SnBeSeTe (P63mc) was studied in DFT (LDA) (remark: doubtful: the gap is so narrow that the bands may be inverted), where its average electron effective mass equals 0.43 m₀.